First-principles data

r2SCAN+SOC run on Zr2Ti3WC6 (space group P4/mmm, tetragonal) finished: enthalpy of formation = -0.8 eV atom⁻¹
r2SCAN+SOC run on Li3SbSe4 (space group I-42m, tetragonal) finished: enthalpy of formation = -0.9 eV atom⁻¹
PET-OMAD-S (machine-learned potential) run on ZnInAl3 (space group Cm, monoclinic) (remark: doubtful) finished: V/N = 19 Å³ per atom
r2SCAN run on hexagonal YPdAl (space group P-62m) finished: V/N = 20 Å³ per atom
MACE-MPA-0 (machine-learned potential) run on Pb2Si (space group Imma, orthorhombic) finished: enthalpy of formation = 0.3 eV atom⁻¹
HSE06 run on Ga3AlPSb3 (space group Amm2) finished: theoretical E_gap = 0.2 eV
CAM-B3LYP run on Cs2K2Cd4AsP3 (space group Cm), at 2 GPa finished: V/N = 29 Å³ per atom
HSE06 run on BeCdZn2S4 (space group R3m), -1.5% biaxial strain in the (0001) plane finished: theoretical E_gap = 2.8 eV
MACE-MPA-0 (machine-learned potential) run on Ge5Sb3 (space group Pm-3m, cubic) (remark: doubtful: the cell and its end members may not have kept one structure) finished: alloy formation energy referenced to the R-3m phases of antimony and germanium = 35.12 meV per atom
r2SCAN+D3(BJ) run on Ca2PF (space group Pmmn, orthorhombic) finished: theoretical E_gap = 1.4 eV
LDA run on HgSc2Se2Te2 (space group C2, monoclinic), +3% equibiaxial strain in (001) finished: V/N = 31 Å³ per atom
r2SCAN run on Ba2TaMnO6 (space group Fm-3m, cubic) (remark: not the ground state) finished: enthalpy of formation = -3.0 eV atom⁻¹